First-principles data

When Sr5InAl5 (space group P-6m2) is calculated with HSE, the computed energy band gap is 0.00 eV.